Within r2SCAN ΔSCF, a vacancy of Sb in zinc-blende GaSb (F-43m) (charge -1, atom: Ga with 3 Sb at 2.71 to 2.96 Å and 1 Ga at 2.84 Å, 2.1 Å from the defect) (remark: such values missed their lab check, which had only other elements; metastable, as the same atoms form a lower defect; one k-point can split like atoms by about 0.3 eV) is found to have an initial-state part of the Ga 2p shift (relative to the perfect crystal) of -0.20 eV.